Calculated properties

Within DFT-r2SCAN, tetragonal SnTaY (P4/nmm, #129) is found to have an Y 4d PDOS per atom integrated over occupied states of 2.1, an occupied Y 4d band centre relative to EF of -1.88 eV, a Ta 5d PDOS per atom integrated over occupied states of 4.0, an occupied Ta 5d band centre relative to EF of -1.76 eV, a Sn 5s PDOS per atom integrated over occupied states of 1.3 and an occupied Sn 5s band centre relative to EF of -7.99 eV. Within r2SCAN+rVV10, Ba4In6Bi7 (Im-3m) is found to have a Ba 5p PDOS per atom integrated over occupied states of 6.0, an occupied Ba 5p band centre relative to EF of -14.30 eV, an In 5s PDOS per atom integrated over occupied states of 1.5, an occupied In 5s band centre relative to EF of -5.12 eV, an In 5p PDOS per atom integrated over occupied states of 2.0 and a Bi 6s PDOS per atom integrated over occupied states of 1.8. CuAuZn2 (I-4m2) was studied in DFT-r2SCAN, where its Cu 3d PDOS per atom integrated over occupied states equals 9.8, its occupied Cu 3d band centre relative to EF equals -3.02 eV, its Au 5d PDOS per atom integrated over occupied states equals 9.8, its occupied Au 5d band centre relative to EF equals -5.42 eV, its Zn 3d PDOS per atom integrated over occupied states equals 10 and its occupied Zn 3d band centre relative to EF equals -7.78 eV. Within DFT-r2SCAN, tetragonal Zn₄PtMg₅ (P4/mmm, #123) is found to have a Pt 5d PDOS per atom integrated over occupied states of 9.5, an occupied Pt 5d band centre relative to EF of -3.44 eV, a Zn 3d PDOS per atom integrated over occupied states of 10 and an occupied Zn 3d band centre relative to EF of -7.71 eV. tetragonal Al₈Cu₄Gd (I4/mmm, #139) was studied in DFT-r2SCAN, where its Al 3p PDOS per atom integrated over occupied states equals 2.3 and its occupied Al 3p band centre relative to EF equals -4.42 eV. monoclinic FeMnSb₆ (C2/m, #12) was studied in r2SCAN+rVV10, where its Mn 3d PDOS per atom integrated over occupied states equals 5.6, its occupied Mn 3d band centre relative to EF equals -3.27 eV, its Fe 3d PDOS per atom integrated over occupied states equals 7.2, its occupied Fe 3d band centre relative to EF equals -1.43 eV, its Sb 5s PDOS per atom integrated over occupied states equals 1.7 and its occupied Sb 5s band centre relative to EF equals -9.39 eV. Sr2YF8 (P-1) was studied in DFT-r2SCAN, where its Y 4d PDOS per atom integrated over occupied states equals 0.9, its Y 4d-band center vs. VBM (occupied states) equals -2.44 eV, its F 2p PDOS per atom integrated over occupied states equals 5.6 and its F 2p-band center vs. VBM (occupied states) equals -1.66 eV. Within r2SCAN+U, monoclinic Fe₃Mn₅Ca₂Sr₆O₂₄ (P2, #3) is found to have a Mn 3d PDOS per atom integrated over occupied states of 4.8, an occupied Mn 3d band centre relative to EF of -4.25 eV, a Fe 3d PDOS per atom integrated over occupied states of 5.6, an occupied Fe 3d band centre relative to EF of -5.89 eV, an O 2p PDOS per atom integrated over occupied states of 5.1 and an occupied O 2p band centre relative to EF of -2.54 eV. Within DFT-r2SCAN, tetragonal Ga₂SeO₆ (P4₂/mnm, #136) is found to have a Ga 4s PDOS per atom integrated over occupied states of 0.5, a Ga 4s-band center vs. VBM (occupied states) of -6.81 eV, a Ga 4p PDOS per atom integrated over occupied states of 0.7, a Ga 4p-band center vs. VBM (occupied states) of -4.78 eV, a Se 4p PDOS per atom integrated over occupied states of 1.5 and a Se 4p-band center vs. VBM (occupied states) of -7.11 eV. Within DFT-r2SCAN, Sc4NiRh2Pd (R-3m) is found to have a Sc 3d PDOS per atom integrated over occupied states of 1.8, an occupied Sc 3d band centre relative to EF of -2.54 eV, a Ni 3d PDOS per atom integrated over occupied states of 8.9, an occupied Ni 3d band centre relative to EF of -2.02 eV, a Rh 4d PDOS per atom integrated over occupied states of 8.4 and an occupied Rh 4d band centre relative to EF of -2.89 eV. tetragonal In₂Pd₃Zr (P4/mmm, #123) was studied in DFT-r2SCAN, where its In 5p PDOS per atom integrated over occupied states equals 2.1 and its occupied In 5p band centre relative to EF equals -3.51 eV. Within DFT-r2SCAN, orthorhombic SnIn₃RhBa (Pmma, #51) is found to have a Ba 5p PDOS per atom integrated over occupied states of 5.9, an occupied Ba 5p band centre relative to EF of -14.11 eV, a Rh 4d PDOS per atom integrated over occupied states of 8.5, an occupied Rh 4d band centre relative to EF of -2.62 eV, an In 5s PDOS per atom integrated over occupied states of 1.3 and an occupied In 5s band centre relative to EF of -5.51 eV. Mn3Ni12Si (P4/mmm) was studied in DFT-r2SCAN, where its Mn 3d PDOS per atom integrated over occupied states equals 5.7, its occupied Mn 3d band centre relative to EF equals -2.60 eV, its Ni 3d PDOS per atom integrated over occupied states equals 8.8, its occupied Ni 3d band centre relative to EF equals -2.20 eV, its Si 3p PDOS per atom integrated over occupied states equals 3.1 and its occupied Si 3p band centre relative to EF equals -5.11 eV. Cs3LiCe2Se6 (C2/m) was studied in r2SCAN+rVV10, where its Cs 5p PDOS per atom integrated over occupied states equals 6.0, its Cs 5p-band center vs. VBM (occupied states) equals -7.95 eV, its Ce 5d PDOS per atom integrated over occupied states equals 2.1, its Ce 4f PDOS per atom integrated over occupied states equals 1.0, its Ce 4f-band center vs. VBM (occupied states) equals -0.38 eV and its Se 4p PDOS per atom integrated over occupied states equals 4.8. rhombohedral Ru₃CoY₂ (R-3m, #166) was studied in DFT-r2SCAN, where its Y 4d PDOS per atom integrated over occupied states equals 2.1, its occupied Y 4d band centre relative to EF equals -2.30 eV, its Co 3d PDOS per atom integrated over occupied states equals 7.7, its occupied Co 3d band centre relative to EF equals -2.24 eV, its Ru 4d PDOS per atom integrated over occupied states equals 7.3 and its occupied Ru 4d band centre relative to EF equals -2.47 eV. Within r2SCAN+rVV10, CsLiYBr5 (C2/c) is found to have a Cs 5p PDOS per atom integrated over occupied states of 6.0, a Cs 5p-band center vs. VBM (occupied states) of -6.12 eV, an Y 4d PDOS per atom integrated over occupied states of 1.7, a Br 4p PDOS per atom integrated over occupied states of 5.5 and a Br 4p-band center vs. VBM (occupied states) of -1.01 eV.